Computed values

Ta2W2Se7Te in P1, +1.6% uniaxial deformation along [001] by r2SCAN+D3(BJ) -> calculated band gap 0.00 eV